Simulation summary

Al₂TeSe₄ (I4/m) / r2SCAN+rVV10 shifted to the HSE06 gap / computed E_onset − E_g 0.39 eV / lowest photon energy with direct absorption coefficient α_dir ≥ 10 μm⁻¹ 2.78 eV / direct-transition absorption coefficient α(589 nm) 0.00 per μm / η_max of an ideal 0.5 μm thick solar cell (direct transitions only) 9.0 %
K₃Sc₂NpTe₆ (C2/m) / r2SCAN+rVV10 shifted to the HSE06 gap / computed E_onset − E_g 0.24 eV / lowest photon energy with direct absorption coefficient α_dir ≥ 10 μm⁻¹ 2.15 eV / direct-transition absorption coefficient α(589 nm) 8.1 per μm / η_max of an ideal 0.5 μm thick solar cell (direct transitions only) 24.3 %
SmTbN₂ (R3̄m) / r2SCAN shifted to the HSE06 gap (remark: 4f levels left out) / computed E_onset − E_g 0.30 eV / lowest photon energy with direct absorption coefficient α_dir ≥ 10 μm⁻¹ 1.06 eV / direct-transition absorption coefficient α(589 nm) 23 per μm / η_max of an ideal 0.5 μm thick solar cell (direct transitions only) 18.8 %
MnGe₄Se₅ (I4) / r2SCAN shifted to the HSE06 gap / computed E_onset − E_g 0.13 eV / lowest photon energy with direct absorption coefficient α_dir ≥ 10 μm⁻¹ 1.52 eV / direct-transition absorption coefficient α(589 nm) 70 per μm / η_max of an ideal 0.5 μm thick solar cell (direct transitions only) 28.7 %
IrPTe (P21/c) / r2SCAN shifted to the HSE06 gap / computed E_onset − E_g 0.59 eV / lowest photon energy with direct absorption coefficient α_dir ≥ 10 μm⁻¹ 2.11 eV / direct-transition absorption coefficient α(589 nm) 10 per μm / η_max of an ideal 0.5 μm thick solar cell (direct transitions only) 16.4 %
AgSiTeO₆ (C2/c) / r2SCAN shifted to the HSE06 gap / computed E_onset − E_g 0.10 eV / lowest photon energy with direct absorption coefficient α_dir ≥ 10 μm⁻¹ 2.28 eV / direct-transition absorption coefficient α(589 nm) 0.00 per μm / η_max of an ideal 0.5 μm thick solar cell (direct transitions only) 17.4 %
Rb₂Sn₂SbAs (P3m1) / r2SCAN+rVV10 shifted to the HSE06 gap / computed E_onset − E_g 0.07 eV / lowest photon energy with direct absorption coefficient α_dir ≥ 10 μm⁻¹ 1.94 eV / direct-transition absorption coefficient α(589 nm) 17 per μm / η_max of an ideal 0.5 μm thick solar cell (direct transitions only) 13.0 %
PtSnSe4 (C2/m) / r2SCAN+rVV10 shifted to the HSE06 gap / computed E_onset − E_g 0.62 eV / lowest photon energy with direct absorption coefficient α_dir ≥ 10 μm⁻¹ 1.75 eV / direct-transition absorption coefficient α(589 nm) 32 per μm / η_max of an ideal 0.5 μm thick solar cell (direct transitions only) 16.0 %